Simulation summary

We ran DD-RSH-CAM on Se on the Zn site (SeZn) in Zn<sub>2</sub>SeS (R3m) (Wyckoff position 3a (0, 0, 0)) (remark: further charges may be stable) and found that its transition level above valence band (+2/+1) is 0.55 eV, its transition level below conduction band (+2/+1) is 2.69 eV, its transition level above valence band (+1/0) is 0.99 eV, its transition level below conduction band (+1/0) is 2.25 eV, its transition level above valence band (0/-2) is 2.21 eV and its transition level below conduction band (0/-2) is 1.03 eV.
When Ni on Mg's site in MgCdTe2 (Pmn21) is calculated with HSE, the transition level above valence band (0/-1) is 1.39 eV and the transition level below conduction band (0/-1) is 0.96 eV.
We ran r²SCAN with HSE06 band edges on a N substitutional on O (NO) in Dion–Jacobson Ta<sub>3</sub>Ba<sub>2</sub>CsO<sub>10</sub> (on the 2e position, fractional coordinates 0, 0.5, 0.5) (remark: further charges may be stable) and found that its transition level above valence band (0/-1) is 1.49 eV and its transition level below conduction band (0/-1) is 1.89 eV.
When a vacancy of Ge next to interstitial H in alpha-quartz GeO2 (P3121) is calculated with HSE (remark: v_Ge–H_i(+1) can rearrange into a lower defect; v_Ge–H_i can rearrange into a lower defect), the transition level above valence band (+1/0) is 2.29 eV and the transition level below conduction band (+1/0) is 3.17 eV.
We ran HSE on a missing Zn atom (VZn) in Zn<sub>2</sub>BaSi<sub>2</sub>O<sub>7</sub> (Cmcm) (remark: further charges may be stable) and found that its transition level above valence band (+2/0) is 0.59 eV, its transition level below conduction band (+2/0) is 4.68 eV, its transition level above valence band (0/-1) is 0.96 eV, its transition level below conduction band (0/-1) is 4.31 eV, its transition level above valence band (-1/-2) is 1.45 eV and its transition level below conduction band (-1/-2) is 3.82 eV.
We ran HSE on interstitial O (O<sub>i</sub>) in Mg<sub>2</sub>OSe (Pmmn) (remark: further charges may be stable) and found that its transition level above valence band (0/-2) is 2.29 eV and its transition level below conduction band (0/-2) is 1.28 eV.
When a B substitutional on Sn (BSn) in SnNiZr half-Heusler is calculated with HSE, the transition level above valence band (0/-1) is 0.03 eV and the transition level below conduction band (0/-1) is 0.55 eV.
When Sb on Te's site in ScSiTe3 (P-31m) is calculated with r²SCAN+rVV10 with HSE06 band edges, the transition level above valence band (0/-1) is 0.65 eV and the transition level below conduction band (0/-1) is 0.59 eV.
We ran DD-RSH-CAM on a missing S atom (VS) in orthorhombic SiS<sub>2</sub> and found that its transition level above valence band (+2/+1) is 0.23 eV, its transition level below conduction band (+2/+1) is 4.68 eV, its transition level above valence band (+1/0) is 0.59 eV, its transition level below conduction band (+1/0) is 4.32 eV, its transition level above valence band (0/-1) is 4.24 eV and its transition level below conduction band (0/-1) is 0.67 eV.
When Ta on Mo's site in MoS2 (P63/mmc) is calculated with HSE (remark: The perfect crystal gains by a distortion that a defect or a carrier set off in another calculation, so it is probably unstable at 0 K, and these numbers are for the undistorted form), the transition level above valence band (0/-1) is 0.44 eV and the transition level below conduction band (0/-1) is 1.30 eV.
We ran r²SCAN with HSE06 band edges on B on Sn's site in BaGaSnH (P3m1) and found that its transition level above valence band (0/-1) is 0.23 eV and its transition level below conduction band (0/-1) is 0.59 eV.
We ran DD-RSH-CAM on F on O's site in Sn3O4 (P42/mbc) (site 8g at 0.33 0.83 0.25) and found that its transition level above valence band (+1/-1) is 2.12 eV and its transition level below conduction band (+1/-1) is 0.80 eV.
When a C substitutional on P (CP) in CdBeGe<sub>2</sub>P<sub>4</sub> (I-4) is calculated with DD-RSH-CAM, the transition level above valence band (0/-1) is 0.04 eV and the transition level below conduction band (0/-1) is 1.71 eV.
We ran r²SCAN on a Cl substitutional on O adjacent to interstitial H (Cl<sub>O</sub>–H<sub>i</sub>) in alpha-Al<sub>2</sub>O<sub>3</sub> (R-3c) (remark: a lower state of Cl_O–H_i(+3) may be missing) and found that its transition level above valence band (+3/+2) is -0.25 eV.
We ran HSE on interstitial H (H<sub>i</sub>) in Al<sub>2</sub>SrSe<sub>4</sub> (Cccm) and found that its transition level above valence band (+1/-1) is 2.07 eV and its transition level below conduction band (+1/-1) is 2.03 eV.
When a C substitutional on N (CN) in TiMg<sub>4</sub>N<sub>4</sub> (P-1) (atomic position 2i: 0.49, 0.81, 0.89) is calculated with HSE, the transition level above valence band (+1/0) is 0.66 eV, the transition level below conduction band (+1/0) is 2.12 eV, the transition level above valence band (0/-1) is 1.22 eV and the transition level below conduction band (0/-1) is 1.56 eV.
When Hf on the Zr site (HfZr) in Zr<sub>3</sub>HfO<sub>8</sub> (I-42m) (Wyckoff 4d, x = 0, y = 0.5, z = 0.25) is calculated with r²SCAN with HSE06 band edges (remark: Its formation energy is below zero at every Fermi level, so either the crystal takes up this defect in bulk, or a competing phase that would limit it isn't listed), the transition level above valence band (+2/0) is 1.23 eV and the transition level below conduction band (+2/0) is 4.60 eV.
When a missing Zn atom (VZn) in SnZn<sub>2</sub>SiN<sub>4</sub> (Pmn2<sub>1</sub>) is calculated with r²SCAN with HSE06 band edges, the transition level above valence band (-1/-2) is 1.28 eV and the transition level below conduction band (-1/-2) is 1.27 eV.
When Hf vacancy in CeHf3O8 (P1) (site 1a at 0.48 0.51 0.95) is calculated with r²SCAN with HSE06 band edges, the transition level above valence band (-2/-4) is 1.64 eV and the transition level below conduction band (-2/-4) is 2.02 eV.
When a F substitutional on O (FO) in ZnSeO<sub>3</sub> (Pnma) (Wyckoff position 8d at (0.19, 0.08, 0.37)) is calculated with HSE, the transition level above valence band (+1/0) is 2.63 eV, the transition level below conduction band (+1/0) is 2.55 eV, the transition level above valence band (0/-1) is 3.36 eV and the transition level below conduction band (0/-1) is 1.81 eV.
We ran HSE on a missing F atom (VF) in weberite-type AlZnAg<sub>2</sub>F<sub>7</sub> (on the 4e position, fractional coordinates 0, 0.25, 0.86) and found that its transition level above valence band (+1/-1) is 2.91 eV and its transition level below conduction band (+1/-1) is 0.97 eV.
We ran HSE on a F substitutional on Se (FSe) in HgMg<sub>3</sub>Se<sub>4</sub> (P-43m) and found that its transition level above valence band (+1/-1) is 1.98 eV and its transition level below conduction band (+1/-1) is 0.35 eV.
When interstitial O in Ca2PdO4 (Pbam) is calculated with DD-RSH-CAM (remark: further charges may be stable), the transition level above valence band (0/-1) is 2.76 eV and the transition level below conduction band (0/-1) is 0.76 eV.
We ran r²SCAN with HSE06 band edges on a C substitutional on O (CO) in calcite-type ScBO<sub>3</sub> and found that its transition level above valence band (-1/-2) is 4.52 eV and its transition level below conduction band (-1/-2) is 1.78 eV.